{"compound": "Zn₄CdS₃Te₂", "space_group": "R3m, No. 160", "method": "r2SCAN meta-GGA", "computed band-gap energy [eV]": 0.83}